## surface dissociation step CO(ad) → C(ad) + O(ad) on CoSi2(110), Co/Si termination
r²SCAN+rVV10//rev-vdW-DF2 results
remark: not checked against measurements
reaction energy for separately adsorbed reactants and products: -0.36 eV

## the reaction CH2CHCH2O* → CH2CHCHO* + H* on Ru(0001)
rev-vdW-DF2 results
remark: not checked against measurements
reaction energy for separately adsorbed reactants and products: -0.42 eV

## a-SiO2 with a surface OH coverage of 4.1 per nm², reaction O-H* + Ru(EtCp)2 → O-Ru(EtCp)* + EtCpH (Ru(EtCp)2 = bis(ethylcyclopentadienyl)ruthenium) at a full inhibitor layer of butyl(dimethylamino)dimethylsilane (bound by SiMe2(nBu)(NMe2) + H* → SiC6H15* + C2H7N; 2.1 per nm²), 1.45 nm² cell
r²SCAN+rVV10 results
remark: not checked against measurements; one patch of a glass that a learned potential made; the slab has a lower form
reaction energy with the products still adsorbed, referenced to the separated reactants: 1.39 eV

## bond scission of adsorbed MoOBr that gives MoO* and Br* on molybdenum (111)
RPBE//rev-vdW-DF2 results
remark: this method puts whole depositions too far uphill
reaction energy for separately adsorbed reactants and products: -0.15 eV

## OC(O)C(O)CC(O)O* fragmentation step giving CC(O)C(O)O* + CO2* on an Cu(111) slab
optB88-vdW//rev-vdW-DF2 results
remark: not checked against measurements
reaction energy for separately adsorbed reactants and products: 0.16 eV

## otherwise clean silicon(001)-2×1, strained by −3.0% in-plane, reaction SiH2* → SiH* + H* (decomposition of an adsorbed fragment; the group's H moves to a surface Si atom that is two bonds from its site) bridging the two atoms of one dimer (Si and Si), 2.22 nm² cell
HSE06-D3(BJ)//r²SCAN+rVV10 results
remark: not checked against measurements
ΔEr to the product at the lowest-energy site found: 0.13 eV

## AlBr2Cl(ads) → AlBr2(ads) + Cl(ads) on Al-terminated Al3Ta(110)
rev-vdW-DF2 results
remark: this method puts whole depositions too far uphill
reaction energy for separately adsorbed reactants and products: 0.42 eV

## the reaction NH3* + Br* → NH2* + HBr* on Si-terminated C54-TiSi2(111)
optB88-vdW//rev-vdW-DF2 results
remark: not checked against measurements
reaction energy for separately adsorbed reactants and products: 0.84 eV

## Cu2O(100) with 5.6 bridging OH per nm² (a model of copper's native oxide), reaction aniline → NHPh* + H* (by N-H scission), 1.43 nm² cell
r²SCAN+rVV10 results
remark: not checked against measurements
reaction energy with the products still adsorbed, referenced to the separated reactants: -0.92 eV

## C2H6* → 2 CH3* on Ni(111)
RPBE//rev-vdW-DF2 results
remark: not checked against measurements
reaction energy for separately adsorbed reactants and products: 0.76 eV

## β-Si3N4(0001) slab carrying 6.0 OH and 6.0 NH surface groups per nm², reaction O-H* + MoCp2H2 → O-MoH(C5H5)2* + H2 (MoCp2H2 = bis(cyclopentadienyl)dihydridomolybdenum), 1.50 nm² cell
ωB97M-V//r²SCAN+rVV10 results
remark: not checked against measurements; the slab has a lower form
reaction energy with the products still adsorbed, referenced to the separated reactants: -0.60 eV
ΔE, separated reactants → separated products: -0.52 eV
byproduct desorption energy, E_des: 0.09 eV

## dissociation of adsorbed CNH2 into adsorbed CNH and H on the Si/Ti-terminated Ti5Si3(0001) surface
rev-vdW-DF2 results
remark: not checked against measurements; the program warned about an electronic state
reaction energy for separately adsorbed reactants and products: -1.44 eV

## bond scission of adsorbed SiHF2 that gives SiHF* and F* on iridium (111)
rev-vdW-DF2 results
remark: not checked against measurements
reaction energy for separately adsorbed reactants and products: 1.03 eV

## the reaction AlH(Cp)* → AlH* + (Cp)* on Al/Ni-terminated NiAl(110)
rev-vdW-DF2 results
remark: this method puts whole depositions too far uphill
reaction energy for separately adsorbed reactants and products: 0.26 eV

## reaction Rh(CH2CHCH2)2(CH2CHCH)* → Rh(CH2CHCH2)2* + CH2CHCH* on Si-terminated MnP-type RhSi(011) (axes b < a < c)
optB88-vdW//rev-vdW-DF2 results
remark: this method puts whole depositions too far uphill
reaction energy for separately adsorbed reactants and products: -0.73 eV

## Langmuir–Hinshelwood step MoF5* + H* → MoF4* + HF* on the Si-terminated (10-11) plane of hexagonal-phase MoSi2
rev-vdW-DF2 results
remark: this method puts whole depositions too far uphill; the surface itself rearranges
reaction energy for separately adsorbed reactants and products: 0.84 eV

## elementary step SiI2CH3* + * → CH3* + SiI2* on Si-terminated Mo3Si(110)
rev-vdW-DF2 results
remark: not checked against measurements
reaction energy for separately adsorbed reactants and products: 0.36 eV

## Si0.25Ge0.75(001) 2×1 surface with spectator H adatoms away from the reaction site, its in-plane lattice fixed to that of Si (−3.0% strain), reaction Cl* + H* → HCl(g) (recombinative desorption) at the two atoms of one dimer (Si-Cl and Si-H), 2.36 nm² cell
HSE06-D3(BJ)//r²SCAN+rVV10 results
remark: not checked against measurements; one random arrangement of the alloy
energy of reaction to the separated products: 2.98 eV

## a-TiO2 with a surface OH coverage of 4.1 per nm², reaction O-H* + MoO2Cl2 → O-MoO2Cl* + HCl at a full inhibitor layer of butylphosphonic acid (bound by BuPO3H2 + OH* → PC4H10O3* + H2O; 3.4 per nm²), less one molecule per cell,, 1.46 nm² cell
rev-vdW-DF2//r²SCAN+rVV10 results
remark: not checked against measurements; one patch of a glass that a learned potential made; the reference layer relaxed to a lower form; the separated products may be too high
ΔE, separated reactants → separated products: 1.05 eV

## cyclo[CH(SiI2)CHCHCHCH](ads) → cyclo[CH(SiI)CHCHCHCH](ads) + I(ads) on the Ni-terminated (100) surface of δ-Ni2Si, indexed with b < a < c
rev-vdW-DF2 results
remark: not checked against measurements
reaction energy for separately adsorbed reactants and products: -0.32 eV

## vitreous GeO2, reaction Ge-O + HF → Ge-F + H-O of one molecule with one Ge-O bond, lowest found in a search over such bonds
r²SCAN+rVV10 results
remark: this method missed its lab check on reaction energies; a learned potential made the glass
energy of reaction from the separated gas molecule and glass, negative when energetically favored: -1.03 eV

## a-Al2O3 with a surface OH coverage of 7.2 per nm², reaction [C6H6N]* + MoOF4 → F* + [C6H6N]MoOF3 at a full inhibitor layer of aniline (bound by aniline + OH* → C6H6N* + H2O; 4.5 per nm²), less one molecule per cell,, 1.11 nm² cell
r²SCAN+rVV10 results
remark: not checked against measurements; one patch of a glass that a learned potential made; the slab has a lower form
ΔE, separated reactants → separated products: -0.20 eV

## otherwise pristine Si(001)-2×1 surface except for one P atom located just underneath the site, reaction BH2* → BH* + H* (decomposition of an adsorbed fragment; the group's H moves to a surface Si atom that is three or more bonds from its site, and its B atom bonds to a surface Si atom that is two bonds from its site) at the two atoms of one dimer (Si-BH2 and Si-H), 2.36 nm² cell
HSE06-D3(BJ)//r²SCAN+rVV10 results
remark: not checked against measurements; its electronic state is in doubt; the surface rearranged as it relaxed
reaction energy, E(products) − E(reactants): 0.30 eV
ΔEr to the product at the lowest-energy site found: -0.39 eV

## dissociation of adsorbed CH3CNCH3 into adsorbed CH3CNCH2 and H on the Al/Ir-terminated IrAl(110) surface
RPBE//rev-vdW-DF2 results
remark: not checked against measurements
reaction energy for separately adsorbed reactants and products: 0.60 eV

## Co(NO)* → Co* + NO* on the Co/Si-terminated CoSi(100) surface
optB88-vdW//rev-vdW-DF2 results
remark: this method puts whole depositions too far uphill
reaction energy for separately adsorbed reactants and products: 0.56 eV

## otherwise pristine Si(001)-2×1 surface except for one C atom located just underneath the site, reaction Cl* + H* → HCl(g) (recombinative desorption) at neighbouring atoms of two dimers in one row (Si-Cl and Si-H), 2.36 nm² cell
rev-vdW-DF2//r²SCAN+rVV10 results
remark: not checked against measurements; a bare dimer is flat rather than buckled in some state; a state with two lone dangling bonds may have a lower, spin-polarized form
energy of reaction to the separated products: 2.85 eV
reaction energy, final state = products on the surface before desorption: 2.56 eV
E_des (product): 0.29 eV

## dissociation of adsorbed SiHCl3 into adsorbed SiCl3 and H on the Ni/Si-terminated NiSi(111) surface
RPBE//rev-vdW-DF2 results
remark: not checked against measurements
reaction energy for separately adsorbed reactants and products: -1.14 eV

## Langmuir–Hinshelwood step ScI3(a) + Al(a) → ScI2(a) + AlI(a) on the Al/Sc-terminated (111) face of Al3Sc
RPBE//rev-vdW-DF2 results
remark: this method puts whole depositions too far uphill
reaction energy for separately adsorbed reactants and products: 0.51 eV

## native cobalt oxide, modelled as wurtzite CoO(0001) with 5.7 bridging OH/nm², reaction [C4H9S]* + MoCl5 → Cl* + [C4H9S]MoCl4 at a full inhibitor layer of butanethiol (bound by BuSH + OH* → C4H9S* + H2O; 5.7 per nm²), 1.40 nm² cell
optB88-vdW//r²SCAN+rVV10 results
remark: not checked against measurements; in the adsorbed product the ligand only bridges to the surface; its electronic state is in doubt; other bonds change too; this method nearly closes the oxide's gap
reaction energy with the products still adsorbed, referenced to the separated reactants: 1.02 eV

## the reaction RhO(cod)* → RhO* + cod* on Rh(211), cod: 1,5-cyclooctadiene
optB88-vdW//rev-vdW-DF2 results
remark: this method puts whole depositions too far uphill
reaction energy for separately adsorbed reactants and products: -0.34 eV

## clean tungsten (110) surface, reaction HfCp2Me2 → Hf(C5H5)2Me* + Me* (HfCp2Me2 = bis(cyclopentadienyl)dimethylhafnium), 1.13 nm² cell
optB88-vdW//r²SCAN+rVV10 results
remark: not checked against measurements
reaction energy with the products still adsorbed, referenced to the separated reactants: -2.39 eV

## hydrogen-free silicon oxycarbide glass with 9 atomic percent carbon (simulated as Si42C10O64), reaction Si-O + H2O → Si-OH + H-O of one molecule with one Si-O bond, at one 1.63 Å bond picked as typical, with the attacked Si bonded to 4 O, and the leaving O to 2 Si at an angle of 134° to the bond
r²SCAN on r²SCAN+rVV10 geometries results
remark: the same calculation in r2SCAN+rVV10 missed its lab check on reaction energies; the glass is a bond-switching model; the attacked bond doesn't fully break
energy of reaction from the separated gas molecule and glass, negative when energetically favored: 0.78 eV